DFT results

Task: estimate the r²SCAN on HSE06 geometries result for Ge on Si's site next to interstitial N in diamond cubic Si (Fd-3m) (charge 0, spin 1/2, about Cs symmetry, nucleus: Si with 1 N at 1.73 Å and 3 Si at 2.29 to 2.66 Å, with the most spin) (remark: the isotropic part lacks core polarization).
Answer: ²⁹Si isotropic hyperfine coupling constant -196 MHz and axial spin-dipolar term b of the ²⁹Si A-tensor (A∥ = a_iso + 2b) -48.4 MHz